Compound, Symmetry, Method, Result, observed
antifluorite Be2Si, -, r2SCAN, mass density 2.08 g/cm³; E_coh 3.84 eV per atom; total DOS at the Fermi energy 0.121 per eV per atom, -
Pa, I4/mmm, r2SCAN, mass density 15.67 g/cm³; energy relative to the most stable decomposition products 1 meV/atom; E_coh 6.37 eV per atom; total DOS at the Fermi energy 2.16 per eV per atom, "density = 15.37 g/cm³ (body-centred tetragonal, 293 K, X-ray), cohesive energy = 607 kJ/mol (atomisation enthalpy at 298 K)"